Computed values

| formula | case | theory | remark | infrared intensity (per cell, field normal to the surface) [km/mol] |
|---|---|---|---|---|
| α-quartz SiO₂(101̄0) covered with vicinal silanols at a density of 7.6 nm⁻² | band of the O-H stretch of hydrogen-bonded OH bonded to Hf and Si (the higher in wavenumber of 2 such; one mode per cell) at the reacting site after the step O-H* + HfCl4 → O-HfCl3* + HCl, 1.3 nm² cell | PBEsol | not checked against measurements; the product may have lower forms | 160 |